formula, space group, system, method, valence band maximum below the vacuum level [eV]
NaAuI3, C2/m, "(100) surface, 11.0 Å film", TPSS, 5.75
tetragonal MgZn2Te3 (100), I-4m2, 6.5 Å film, WC, 5.35
trigonal BaVAsO6 (11-20), P312, 10.0 Å film, WC, 7.27
monoclinic InBr3, C2/m, "isolated sheet, 2 layers", DFT-r2SCAN, 7.65